rock-salt CaO in Fm-3m, at 8 GPa by DFT (PBEsol) -> electron effective mass m* 0.53 m₀; vs measured: CaO (phase not stated) at ambient pressure: electron mass 0.68 m_e (700 to 800 K, polaron, Hall mobility)
ordered Mg0.5Hg0.5S in P-4m2 by SevenNet-l3i5 (machine-learned potential) -> softest optical mode frequency at q = 0 (negative if unstable) 55.22 cm⁻¹
AlBNP in P3m1 by PBEsol on HSE06 bands with spin–orbit coupling -> μh (⊥ c, 300 K) 252.9 cm² V⁻¹ s⁻¹, hole drift mobility μp (∥ c, T = 300 K) 47.50 cm² V⁻¹ s⁻¹, μp (∥ stress, 300 K) 252.9 cm² V⁻¹ s⁻¹, average hole mobility perpendicular to the stress at 300 K 150.2 cm² V⁻¹ s⁻¹
cubic BAs in F-43m by DFT (PBEsol) -> mass density 5.212 g cm⁻³, mean distance to the closest neighbouring atom 2.070 Å, lattice parameter along the a axis 4.781 Å, ⟨d⟩ from the As site to its 4 NNs 2.070 Å; vs measured: density 5.22 g/cm³, a = 4.777 Å
InAuPdSn in P3m1 by DFT (PBEsol) -> ⟨ρλ⟩ (orientational average) 9.465 10⁻¹⁶ Ω m², resistivity–mean free path product in the basal plane 8.174 10⁻¹⁶ Ω m², ρ0λ along c 13.84 10⁻¹⁶ Ω m², ν_VRH 0.399
BeZnSeTe in P3m1, -1.5% biaxial strain in the (0001) plane by DFT-LDA -> volume per atom 20.9 A^3/atom
TiMoN in P3m1 by DFT (PBEsol) -> enthalpy of formation -0.98 eV atom⁻¹
delafossite CuGaO2 in R-3m, +2% biaxial strain in the (0001) plane by DFT (PBEsol) -> softest optical mode frequency at q = 0 (negative if unstable) 130.7 cm⁻¹